Within PBEsol on r2SCAN geometries, Ca dissolved in hexagonal Os (space group No. 194) (remark: the same calculation in r2SCAN missed its lab check on differences between solutes) is found to have an equilibrium activation energy of diffusion by vacancies, from its most stable site of 5.73 eV. Within optB86b-vdW on r2SCAN geometries, Ru dissolved in hexagonal Ti (space group No. 194) (remark: the same calculation in r2SCAN missed its lab check on differences between solutes; this route is in doubt) is found to have an equilibrium activation energy of diffusion by vacancies, from its most stable site of 2.60 eV.